Simulation summary

H_i in a-In-Y-O (In:Y = 5:1), q = -1, O–H configuration, O bonds to In/Y/In of 2.23/2.40/2.51 Å, second-shortest H–O distance 2.15 Å; r2SCAN meta-GGA (remark: a learned potential made the glass; this method's wavenumbers just missed their lab check); harmonic O–H stretch wavenumber 3587 cm-1; O-H bond length 0.973 Å; Bader charge of H 0.58 e
H_i in a-In-Ge-O (In:Ge = 5:1), in charge state -1, bonded as H–O(In)3 with O–In distances 2.16, 2.37, 2.48 Å, next O 2.23 Å from H; r2SCAN meta-GGA (remark: a learned potential made the glass; this method's wavenumbers just missed their lab check); harmonic O–H stretch wavenumber 3545 cm-1; O-H bond length 0.978 Å; Bader charge of H 0.59 e